Computed values

GLLB-SC run on orthorhombic SrSeS (Cmmm, no. 65), 1 + 1 superlattice finished: hole mass (harmonic mean over directions) = 0.973 m_e
PET-OMat-S (machine-learned potential) run on monoclinic In2BiSbSe4 (C2/m, no. 12) finished: shear modulus (Hill average) = 17.62 GPa, Young's modulus (Hill average) = 46.21 GPa, highest zone-centre vibration of the computed cell = 142.4 cm⁻¹
PET-OMat-S (machine-learned potential) run on monoclinic ordered Sn0.25Ge0.75Se (Cm, no. 8) finished: formation energy = -0.3 eV per atom
PBE+D2 run on boron nitride, nanosheet, two layers, parallel, N over B (remark: doubtful) finished: ionization potential = 5.7 eV